* SrMo2O4 (I41/amd): DFT (r2SCAN) (remark: without LO-TO splitting) highest optical phonon frequency at Γ 591 1/cm